When the ligand transfer F* + AlH(CH3)2 → H* + AlF(CH3)2, which hands H to a top In atom (originally bonded to 3 O and 3 F) on fluorinated In2O3(111) surface of the bixbyite phase at a F coverage of 3.4 nm⁻² (1.78 nm² supercell) is calculated with RPBE//r²SCAN+rVV10 (remark: not checked against measurements; the reagent may bind far more strongly at the surface's O), the adsorption energy before reaction (negative if bound) is -1.39 eV. When an O atom (bonded to 2 In and 2 Zn; 3.53 Å from the defect) at an O vacancy holding one H (charge +1; as H on metal; the missing O was bonded to 1 In and 3 Zn; nearest metals In at 1.8 Å, Zn at 2.1 Å, Zn at 2.3 Å, Zn at 3.1 Å and Zn at 3.3 Å) in indium zinc oxide (amorphous, 1 In per 1 Zn) is calculated with r²SCAN (remark: such values missed their lab check; a learned potential made the glass; includes a lasting rearrangement of the glass), the quadrupole coupling C_Q of ¹⁷O is -3.62 MHz and the field-gradient asymmetry η is 0.30. When an O atom (neighbours Ga at 1.89 Å (which has 3 O), Zn at 1.93 Å (4 O), In at 2.11 Å (5 O); 3.18 Å from the defect) at an O vacancy (charge 0; the missing O was bonded to 2 In, 1 Ga and 1 Zn; nearest metals Zn at 1.7 Å, Ga at 1.7 Å, In at 2.6 Å, In at 3.0 Å and In at 3.7 Å) in a-In–Ga–Zn–O with cation ratio In:Ga:Zn = 3:2:1 (broadening = 1 eV, energy calibrated to expt. ZnO peak) is calculated with r²SCAN with a full core hole (remark: such values missed their lab check; a learned potential made the glass), the peak energy of the O K-edge absorption (5th of 5 peaks) is 544.5 eV. We ran r²SCAN+rVV10 on a loss peak (mostly the symmetric C-H stretch of CH3 bonded to O) in the infrared difference spectrum (after less before, reacting groups only, field normal to the surface, 20 cm-1 line width) of the step OMe* → H2C=O* + H* (earlier: OMe is adsorbed alone) on bare Ru(0001) (1.0 nm² cell) (remark: such values missed their lab check in r2SCAN+rVV10; the product may have lower forms) and found that its harmonic wavenumber is 3000 cm-1. We ran RPBE on r²SCAN geometries on an extra In atom in amorphous ZrB2 (relaxed from the largest voids, mean over sites) (remark: the same calculation in r2SCAN missed its lab check; a learned potential made the glass; some hops end in hardly any well; single hops understate the barrier to diffusion) and found that its barrier of the easiest single hop is 2.78 eV and its solution energy at the easiest hop's saddle (against bulk In) is 4.88 eV. We ran r²SCAN on HSE06 geometries on a Mn atom occupying a Ga lattice site (MnGa) in indium gallium zinc oxide (P2/m) (Ga and Zn ordered in rows, charge -1, spin 5/2, about Cs symmetry, nucleus: O with 1 Ga at 1.84 Å, 2 Zn at 1.94 to 2.19 Å and 1 Mn at 2.07 Å, 2.07 Å from the atom with the most spin, mean of 2 alike) and found that its quadrupole coupling eQVzz/h of ¹⁷O is -3.35 MHz and its net spin on the atom (in its Voronoi cell) is 0.073 electrons. When Zr-doped Σ19 (116)[1-10] symmetric tilt grain boundary in bcc Mo (solute concentration at the boundary of 1 atom/0.61 nm²) is calculated with PBEsol (remark: only its sign in r2SCAN was checked against measurements), the Rice-Wang change in the work of separation per solute atom (negative if embrittling) (solute left where the cleavage finds it) is 0.72 eV. We ran r²SCAN ΔSCF on B on Al's site next to S on N's site in wurtzite AlN (P63mc) (charge -1, atom: B with 3 N at 1.68 to 1.69 Å and 2 Al at 2.19 to 2.20 Å, part of the defect) (remark: such values missed their lab check, which had only other elements) and found that its core-level B 1s binding-energy shift (relative to B on Al's site at charge 0) is -3.20 eV, its initial-state part of the B 1s shift (relative to B on Al's site at charge 0) is -2.73 eV and its final-state (screening) part of the B 1s shift (relative to B on Al's site at charge 0) is -0.47 eV. When an Os atom occupying a Ti lattice site (OsTi) in rutile (titania) (charge -1, spin 1/2, about C2h symmetry, nucleus: Os with 6 O at 2.00 to 2.06 Å, part of the defect and with the most spin) is calculated with DD-PBE0 on HSE06 geometries (remark: transition-metal guests' couplings missed their lab check; the orbital term is left out, and may be large; the isotropic part lacks core polarization), the axial ¹⁸⁹Os hyperfine coupling b (A∥ = a + 2b) is -75.6 MHz. We ran r²SCAN+rVV10//rev-vdW-DF2 on an Al(CH3)2Cl adsorbate on Al-terminated Al3Ti(110) bearing 8.6 Br atoms nm⁻² (supercell area of 1.4 nm²) (remark: the same calculation in rev-vdW-DF2 missed its lab check on clean surfaces; the surface itself rearranges; the layer rearranges into a lower form than its reference; may include a further rebuilding of the surface) and found that its adsorption energy (negative if bound) is -0.29 eV. When an H atom (neighbours Ga at 1.61 Å (which has 3 O), Zn at 1.95 Å (3 O); nearest O at 2.84 and 2.88 Å) at an O vacancy holding two H (charge +2; as one H on metal and a hydroxyl; the missing O was bonded to 2 Ga and 1 Zn; nearest metals Ga at 1.8 Å, Zn at 2.2 Å, Ga at 2.9 Å, Zn at 3.1 Å and Ga at 3.2 Å) in gallium zinc oxide (amorphous, 1 Ga per 1 Zn) is calculated with HSE06 on r²SCAN geometries (remark: such values missed their lab check, which had only other elements; a learned potential made the glass), the quadrupole coupling C_Q of ²H is 0.076 MHz and the field-gradient asymmetry η is 0.14. When the aqueous reaction of OH⁻ and N(CH3)4⁺ with Si(OH)3-NHSi(OH)3 (a model cluster for Si3N4) that breaks the Si–N bond (extra explicit H2O: 3, etchant: 1 mol/L, preassociated, mechanism: associative) is calculated with r²SCAN-D4/SMD//B3LYP-D4 (remark: this method missed its lab check; ωB97M-V's Si-N barriers are far below those from measured etch rates), the Gibbs energy barrier at 25 °C (largest rise from the reactants or any minimum reached first) is 48.4 kJ/mol and the log10 of the Eyring rate per bond in s⁻¹ (25 °C, 1 mol/L of preassociated etchant) is 4.3. We ran r²SCAN on an Pt atom occupying an Ta site in amorphous Ta50N32O18 (averaged over the different sites) (remark: not checked against measurements; a learned potential made the glass) and found that its substitution energy (against bulk Pt and bulk Ta) is 0.98 eV. When a Cd atom occupying a Sn lattice site (CdSn) in tetragonal rutile stannic oxide (charge 0, spin 1, about D2h symmetry, nucleus: Cd with 6 O at 2.12 to 2.15 Å, part of the defect, 2.15 Å from the atom with the most spin) is calculated with HSE06 (remark: the isotropic part lacks core polarization), the isotropic ¹¹¹Cd hyperfine coupling a is 471 MHz and the axial ¹¹¹Cd hyperfine coupling b (A∥ = a + 2b) is 7.26 MHz. We ran HSE06 on Al on Mg's site next to a vacancy of Mg in MgO (Fm-3m) (charge +1, spin 1, about C2v symmetry, nucleus: Mg with 6 O at 2.05 to 2.14 Å, 2.14 Å from the atom with the most spin, mean of 4 alike) (remark: the isotropic part lacks core polarization) and found that its principal ²⁵Mg hyperfine value (smallest in size) is 0.84 MHz, its principal ²⁵Mg hyperfine value (middle in size) is 1.16 MHz and its principal ²⁵Mg hyperfine value (largest in size) is 1.20 MHz. We ran RPBE on rescaled PBEsol geometries on a free-standing 1.1 nm thick (110) film of Ni (Fm-3m) (9 atomic layers, 300 K, current along [001]) (remark: not checked against measurements) and found that its ballistic conductance per width is 19.2 G₀/nm, its ballistic conductance per cross-sectional area is 1.31 ×10¹⁵ S/m², its ratio to the bulk's ballistic conductance per area is 0.745, its ratio to the bulk's conductivity (at the same constant relaxation time) is 0.663 and its share of the ballistic conductance in the majority spin channel is 33 %. We ran G0W0@ωB97X-D3(BJ)//ωB97X-D3(BJ) on gaseous SiH2(CF3) (name: dihydrido(trifluoromethyl)silicon) (remark: not checked against measurements) and found that its binding energy of occupied level 1 (counted from the highest, with levels of like energy grouped) is 9.7 eV, its binding energy of occupied level 2 (counted from the highest, with levels of like energy grouped) is 12.7 eV, its binding energy of occupied level 3 (counted from the highest, with levels of like energy grouped) is 13.5 eV, its binding energy of occupied level 4 (counted from the highest, with levels of like energy grouped) is 13.8 eV, its binding energy of occupied level 5 (counted from the highest, with levels of like energy grouped) is 15.2 eV and its binding energy of occupied level 6 (counted from the highest, with levels of like energy grouped) is 15.8 eV. We ran PBEsol on r²SCAN+rVV10 geometries on a parallel-plate capacitor of wurtzite-type AlN(0001) with both Pt(111) plates grounded (8 cation planes thick, fcc Pt strained to fit the film, abrupt single-domain model, with 1/3 N added for each outermost cation at its top interface, polarized away from the top interface) (remark: not checked against measurements; an electrode reconstructed; an electrode reconstructed in the reference capacitor) and found that its shift of the top interface's electron barrier from the stoichiometric interface's is -0.84 eV. When H2 adsorbed on the Al/Rh-terminated (110) surface of RhAl precovered with Al at 15.8 nm⁻² (supercell area of 1.01 nm²) is calculated with optB88-vdW//rev-vdW-DF2 (remark: the same calculation in rev-vdW-DF2 missed its lab check on clean surfaces), the adsorption energy (negative if bound) is -0.06 eV. We ran harmonic transition-state theory on rev-vdW-DF2 on the SiH2I2* → SiHI2* + H* reaction on Ni-precovered (22.9 Ni/nm²), Ni-terminated δ-Ni2Si(100) with axes b < a < c (supercell area of 1.05 nm²) (remark: this method missed its lab check on clean surfaces' barriers; it may split as it lands; the saddle is mainly another motion than the bond's breaking; further bonds break past the saddle) and found that its log10 of the forward rate constant in s⁻¹ (200 °C) is 12.3, its log10 of the forward rate constant in s⁻¹ (300 °C) is 12.3 and its log10 of the forward rate constant in s⁻¹ (400 °C) is 12.3. We ran harmonic transition-state theory on RPBE//rev-vdW-DF2 on the reaction HCOOH* → HCO* + OH* on Ir(111) precovered with 2.9 PF3 per nm² (1.03 nm² cell) and found that its log10 of the forward rate constant in s⁻¹ (200 °C) is 3.8, its log10 of the forward rate constant in s⁻¹ (300 °C) is 5.2, its log10 of the forward rate constant in s⁻¹ (400 °C) is 6.2 and its log10 of the backward rate constant in s⁻¹ (300 °C, per site at unit coverages) is 10.0. When Be on Ga's site next to C on O's site in beta-Ga2O3 (C2/m) (charge 0, spin 1/2, on the Ga site with 4 O at a mean 1.84 Å and the O site with 3 Ga at a mean 1.87 Å, about C1 symmetry) is calculated with HSE06 (remark: this charge is never the stable one), the net spin on all the Be atoms is 0.07 electrons, the net spin on all the C atoms is 0.72 electrons, the net spin on all the Ga atoms is 0.04 electrons and the net spin on all the O atoms is 0.16 electrons. When a C atom (bonded to N and 3 C; one of 2 alike) of intact adsorbed Mo(NtBu)2(NMe2)2 on clean Cu(111) surface (adsorbed at an areal density of 0.67/nm²) is calculated with r²SCAN+rVV10, the bond length C-N is 1.47 Å, the bond length C-C is 1.53 Å and the height above the adsorbate-free surface's top heavy atom is 3.4 Å. When polar orthorhombic (Pca21) HfO2 with Tb on 18.8% of the cation sites and compensating vacancies on 4.69% of the O sites (stress-free, one quasi-random Hf26Tb6O61 cell) is calculated with r²SCAN (remark: the polar phase is strongly distorted), the mean static permittivity (at fixed strain) is 24.6, the static permittivity along the long axis a (at fixed strain) is 22.0, the static permittivity along b (at fixed strain) is 24.8 and the static permittivity along the polar axis c (at fixed strain) is 26.9.